DFT results

When a substitutional copper impurity at the hafnium site (Cu$_\text{Hf}$) in monoclinic HfO$_2$ in P2$_1$/c (charge -1, spin 1, about C1 symmetry, nucleus: Hf with 7 O at 2.04 to 2.24 Å, 3.08 Å from the atom with the most spin) is calculated with hybrid DFT (HSE06) (remark: the ground state is unsure), the net spin within the atom's Voronoi cell is -0.004 electrons and the d-projected spin magnetization within the atom's PAW sphere is -0.005 electrons.
When the complex formed by a substitutional antimony dopant and carbon at an interstitial site (Sb$_\text{Si}$–C$_\text{i}$) in diamond cubic Si (charge +2, spin 1/2, about Cs symmetry, nucleus: Si with 4 Si at 2.29 to 2.36 Å, 3.39 Å from the atom with the most spin, mean of 2 alike) is calculated with r²SCAN on HSE06 geometries, the net spin within the atom's Voronoi cell is 0.035 electrons.
When the complex formed by a substitutional phosphorus impurity at the silicon site and a carbon monovacancy (P$_\text{Si}$–V$_\text{C}$) in 4H-SiC (4H polytype, charge 0, spin 1/2, on the quasi-cubic site of C and the quasi-cubic site of Si, about Cs symmetry, nucleus: P with 3 C at 1.85 to 1.86 Å, part of the defect, 3.13 Å from the atom with the most spin) is calculated with DD-PBE0 on HSE06 geometries, the net spin within the atom's Voronoi cell is 0.029 electrons.
When the complex formed by a substitutional carbon impurity at the silicon site and a substitutional fluorine impurity at the oxygen site (C$_\text{Si}$–F$_\text{O}$) in alpha-quartz SiO$_2$ in P3$_2$21 (charge 0, spin 1/2, about C1 symmetry, nucleus: F with 1 Si at 1.58 Å, part of the defect, 2.85 Å from the atom with the most spin) is calculated with hybrid DFT (HSE06), the net spin within the atom's Voronoi cell is 0.002 electrons.